According to PBEsol ΔSCF on r2SCAN+rVV10 geometries, a Hf atom (bonded to 4 O, and to 2 O of the surface) of intact adsorbed Hf(OMe)4 on hydroxylated m-HfO$_2$($\bar{1}$11) with terminal and bridging OH coverages of 2.3 and 2.3 nm⁻² (adsorbate coverage of 0.76 per nm²) (remark: not checked against measurements; a bond of the surface opens; less sure for a transition metal in a compound) has a core-level Hf 4f7/2 binding-energy shift (relative to Hf bonded to 4 O in gaseous Hf(OMe)4) of -0.15 eV.